Computed values

crystal & symmetry & case & theory & remark & result \\
\hline
Hg2Cd2SSe3 & P3m1, no. 156 & - & MACE-MPA-0 (machine-learned potential) & - & softest optical mode frequency at q = 0 (negative if unstable) 20.99 cm^-1 \\
Hg4Au3AgS4 & P-1, no. 2 & - & DFT (PBEsol) & - & E_f -0.1 eV atom⁻¹ \\
Ni5Ge & Cmmm, no. 65 & (100) facet, 10.6 Å film & DFT (r2SCAN) & - & total magnetic moment per atom 0.4 μB/atom \\
NiCr2B2 & Immm, no. 71 & Co replacing Ni (Co_Ni), 1 in 7 & DFT (r2SCAN) & - & density of states within about 0.4 eV of the Fermi energy 0.599 states/eV per atom \\
CdSiSbAs & I212121 & - & hybrid DFT (HSE06) & - & calculated E_gap 0.9 eV \\
AgCdPS4 & C2 & - & PET-MAD-S 1.6 (machine-learned potential) & - & V/N 25 A^3/atom \\
Cr3Si & Pm-3n, no. 223 & Mn replacing Si (Mn_Si), 1 in 8 & DFT (PBEsol) & - & density of states within about 0.4 eV of the Fermi energy 0.765 states/eV per atom; DOS spin polarization near EF 1.70 %; total magnetization of the cell 1.803 μ_B; maximum spin magnetic moment on a single atom 1.292 μ_B \\
tetragonal TiZn2O4 & - & Sn replacing Zn (Sn_Zn) (6-fold site), 1 in 8 & DFT (r2SCAN) & - & ΔE_sub 2.2 eV \\
Ga4K3RbH4 & Pm, no. 6 & - & DFT (r2SCAN) & - & mean Rb–neighbor distance (4 nearest neighbors) 2.799 Å \\
A15 SnNb3 & - & - & vdW-DF3-opt1 & - & density of states within about 0.4 eV of the Fermi energy 1.183 states/eV per atom \\
Ti2CoAl & I4/mmm & neutral Ti-on-Co antisite, 32-atom cell & DFT (r2SCAN) & doubtful: the cells may be in different spin or electronic states, so their differences needn't come from the stated change & density of states within about 0.4 eV of the Fermi energy 0.798 states/eV per atom; DOS spin polarization near EF 10.77 %; total magnetization of the cell 7.534 μ_B \\
MnCo2 & Cmcm & (001) surface, 3.9 Å film & PBEsol+SOC & - & workfunction 5.2 eV \\
CuC2NH2Br & P-1, no. 2 & 2D sheet, 2 layers & DFT (PBEsol) & - & calculated E_gap 0.8 eV \\
Zr6N5O & C2/m, no. 12 & - & MACE-MPA-0 (machine-learned potential) & - & V/N 12 A^3/atom \\
Ni4GeSi3 & Cmc21, no. 36 & - & DFT (r2SCAN) & - & density of states within about 0.4 eV of the Fermi energy 0.275 states/eV per atom \\
Pb2TeSe & Pmma, no. 51 & - & DFT-LDA & doubtful: it includes the strain energy of another functional's geometry & energy of mixing ΔE_mix (reference states: PbTe and PbSe, both in space group Cmcm) 33.44 meV per atom \\